Calculated properties

LAK on r2SCAN geometries predicts that a Ga atom (bonded to 4 O; 3.28 Å from the defect) at an O vacancy (charge 0; the missing O was bonded to 2 In and 1 Ga; nearest metals In at 1.6 Å, Ga at 1.8 Å, In at 2.7 Å, Ga at 3.0 Å and Ga at 3.3 Å) in amorphous In-Ga-O with In:Ga = 1:2 (remark: such values missed their lab check; a learned potential made the glass; the sign means little, as η is near 1) has a quadrupole coupling C_Q of ⁷¹Ga of -15.1 MHz.

HSE06 on r2SCAN geometries predicts that a Ga atom (bonded to 4 O; 3.62 Å from the defect) at interstitial H (charge -1; as H on metal; nearest metals Ga at 1.6 Å, Ga at 2.7 Å, Ga at 3.2 Å, Ga at 3.2 Å and Zn at 3.4 Å) in amorphous Ga-Zn oxide (Ga:Zn = 5:1) (remark: such values missed their lab check; a learned potential made the glass; usually not the lowest form at this charge; includes a lasting rearrangement of the glass) has a quadrupole coupling C_Q of ⁷¹Ga of 19.7 MHz.

r²SCAN predicts that a Ga atom (bonded to 4 O; 3.96 Å from the defect) at interstitial H (charge -1; as a hydroxyl; nearest metals Ga at 2.5 Å, In at 2.7 Å, In at 2.8 Å, In at 3.0 Å and Ga at 3.0 Å) in amorphous mixed oxide of indium, gallium and zinc in the atomic proportions 2:3:1 (remark: such values missed their lab check; a learned potential made the glass; it may ionize in a larger cell; metals trap two of the electrons, and in HSE06 such forms are almost never as stable as charge +1) has a quadrupole coupling C_Q of ⁷¹Ga of 17.5 MHz and a field-gradient asymmetry η of 0.87.

LAK on r2SCAN geometries predicts that a Ga atom (with a share of the trapped electrons; neighbours O at 1.86, 1.87 and 1.92 Å; nearest metal Ga at 2.43 Å; 2.77 Å from the defect) at an O vacancy (charge 0; the missing O was bonded to 3 Ga; nearest metals Ga at 1.4 Å, Ga at 2.2 Å, Ga at 2.8 Å, Zn at 3.3 Å and Ga at 3.3 Å) in amorphous Ga-Zn-O with Ga:Zn = 2:1 (remark: such values missed their lab check; a learned potential made the glass) has a quadrupole coupling C_Q of ⁷¹Ga of -22.2 MHz and a field-gradient asymmetry η of 0.66.

LAK on r2SCAN geometries gives a Ga atom (bonded to 5 O at 1.88 to 1.99 Å) in amorphous mixed oxide of indium, gallium and zinc in the atomic proportions 1:4:1 (defect-free, quenched sample 8) (remark: such values missed their lab check; a learned potential made the glass) a quadrupole coupling C_Q of ⁷¹Ga of 13.3 MHz.

LAK on r2SCAN geometries gives a Ga atom (bonded to 4 O; 2.91 Å from the defect) at an O vacancy with one H 2.1 Å away (charge -1; as H on metal; the missing O was bonded to 2 In and 1 Ga; the metals nearest to the vacant site are Ga at 1.6 Å, In at 2.0 Å, In at 2.2 Å, In at 3.7 Å and Ga at 3.7 Å) in amorphous In-Ga-O with In:Ga = 1:1 (remark: such values missed their lab check; a learned potential made the glass; it may ionize in a larger cell; metals trap two of the electrons, and in HSE06 such forms are almost never as stable as charge +1) a quadrupole coupling C_Q of ⁷¹Ga of 19.1 MHz.